At the r²SCAN+rVV10 level, Cs2PtF6 in P-3m1 shows a modulus of rigidity of 15 GPa and a tensile modulus of 38 GPa. According to r²SCAN+rVV10, GdBO₃ in P2₁/m has a modulus of rigidity of 43 GPa and a tensile modulus of 117 GPa. According to r2SCAN, GdPdP in P63/mmc has a modulus of rigidity of 49 GPa and a tensile modulus of 130 GPa. At the r2SCAN level, CuNb₄N₅ in P-6m2 (NM calculation) shows a modulus of rigidity of 63.2 GPa and a tensile modulus of 176 GPa.